Calculated properties

According to AM05, Ni$_{2}$CaAs$_{2}$ in P-3m1, #164 has a mean atomic volume of 17.5 Å³/atom.